{"formula": "BrO₄TbW", "sg": "P1̄, #2", "xc": "DFT-r2SCAN", "remark": "4f moments left out", "magnetic moment [μ_B/atom]": 0.00}
{"formula": "Ge₃Y₅", "sg": "P6₃/mcm, #193", "xc": "DFT-r2SCAN", "magnetic moment [μ_B/atom]": 0.00}
{"formula": "Co₁₃Pt₃", "sg": "P6̄m2, #187", "xc": "DFT-r2SCAN", "magnetic moment [μ_B/atom]": 1.60}
{"formula": "NaTa3N5", "sg": "Cmcm", "xc": "DFT-PBEsol", "magnetic moment [μ_B/atom]": 0.00}
{"formula": "Hf4Ni15Al", "sg": "P4/mmm", "xc": "r2SCAN+rVV10", "remark": "the magnetic order is undecided", "magnetic moment [μ_B/atom]": 0.01}
{"formula": "Al₄MnPt₂", "sg": "R3̄m, #166", "xc": "r2SCAN+rVV10", "magnetic moment [μ_B/atom]": 0.00}
{"formula": "AgFe₃Pt₄", "sg": "P4/mmm, #123", "xc": "DFT-r2SCAN", "magnetic moment [μ_B/atom]": 1.38}
{"formula": "Bi₂CaO₆", "sg": "P3̄1m, #162", "xc": "DFT-r2SCAN", "magnetic moment [μ_B/atom]": 0.00}
{"formula": "H₂O₂Sr", "sg": "Pnma, #62", "xc": "HSE06+D3", "magnetic moment [μ_B/atom]": 0.00}
{"formula": "NaSc3Te4", "sg": "I4/mmm", "xc": "r2SCAN+rVV10", "magnetic moment [μ_B/atom]": 0.00}
{"formula": "Ag16In15OsTe24Se8", "sg": "P1", "xc": "r2SCAN+rVV10", "remark": "the magnetic order is undecided", "magnetic moment [μ_B/atom]": 0.02}
{"formula": "Y7MoNi8Bi8", "sg": "F-43m", "xc": "DFT-r2SCAN", "magnetic moment [μ_B/atom]": 0.12}